[RPBE on rescaled rev-vdW-DF2 geometries] Ge in place of one Si atom 0.6 Å below the Si-terminated hexagonal MoSi2(10-11) surface (remark: the same calculation in rev-vdW-DF2 missed its lab check on pure metals): substitution energy (Ge taken from solid Ge, Si returned to solid Si) = -0.04 eV, segregation energy (from the like site 4.5 Å deep, negative if this site is favored) = -0.76 eV
[r²SCAN+rVV10 on rescaled rev-vdW-DF2 geometries] Ta in place of one Si atom 1.4 Å below the Si-terminated NiSi2(111) surface (remark: the same calculation in rev-vdW-DF2 missed its lab check on pure metals): substitution energy (Ta taken from solid Ta, Si returned to solid Si) = 1.23 eV, segregation energy (from the like site 4.6 Å deep, negative if this site is favored) = 0.22 eV
[BEEF-vdW on rescaled rev-vdW-DF2 geometries] single indium atom substituted into the iridium lattice 3.8 Å beneath the (100) face (remark: the same calculation in rev-vdW-DF2 missed its lab check on pure metals; the real surface reconstructs, unlike this one): substitution energy (In taken from gaseous InH3 minus 3/2 H2, Ir returned to solid Ir) = -1.38 eV
[r²SCAN+rVV10 on rescaled rev-vdW-DF2 geometries] C substituting for one Si atom in the topmost atomic layer of Si-terminated C54 TiSi2(111), axes a < b < c, C relaxes off the site (remark: the same calculation in rev-vdW-DF2 missed its lab check on pure metals; the clean surface is partly reconstructed): substitution energy (C taken from gaseous CH4 minus 2 H2, Si returned to solid Si) = 2.37 eV, segregation energy (from the like site 4.4 Å deep, negative if this site is favored) = -1.65 eV
[RPBE on rescaled rev-vdW-DF2 geometries] single germanium atom substituted into the ruthenium lattice 3.0 Å beneath the (10-10) face (remark: the same calculation in rev-vdW-DF2 missed its lab check on pure metals): substitution energy (Ge taken from solid Ge, Ru returned to solid Ru) = 0.46 eV, segregation energy (from the like site 4.6 Å deep, negative if this site is favored) = 0.16 eV
[rev-vdW-DF2] single phosphorus atom substituted into the molybdenum lattice 0.7 Å beneath the (111) face (remark: this method missed its lab check on pure metals): substitution energy (P taken from gaseous PH3 minus 3/2 H2, Mo returned to solid Mo) = -1.73 eV, segregation energy (from the like site 5.2 Å deep, negative if this site is favored) = -1.71 eV
[rev-vdW-DF2] Ga in place of one Ni atom 0.5 Å below the Ni/Si-terminated NiSi(111) surface, axes b < a < c (remark: this method missed its lab check on pure metals; a host atom moved far off its site): substitution energy (Ga taken from gaseous GaH3 minus 3/2 H2, Ni returned to ferromagnetic solid Ni) = -0.99 eV, segregation energy (from the like site 4.0 Å deep, negative if this site is favored) = -1.83 eV
[RPBE on rescaled rev-vdW-DF2 geometries] one Ag atom filling a single Al vacancy 2.1 Å beneath the Al/Ni-terminated (110) facet of NiAl (remark: the same calculation in rev-vdW-DF2 missed its lab check on pure metals): substitution energy (Ag taken from solid Ag, Al returned to solid Al) = 1.91 eV, segregation energy (from the like site 4.2 Å deep, negative if this site is favored) = 0.22 eV
[r²SCAN+rVV10 on rescaled rev-vdW-DF2 geometries] substitutional Br atom in the top layer of Rh(111), Br relaxes off the site (remark: the same calculation in rev-vdW-DF2 missed its lab check on pure metals; the slab may have a lower magnetic state; metastable, as the impurity lies lower away from the site): substitution energy (Br taken from gaseous HBr minus ½ H2, Rh returned to solid Rh) = -0.43 eV, segregation energy (from the like site 4.3 Å deep, negative if this site is favored) = -3.87 eV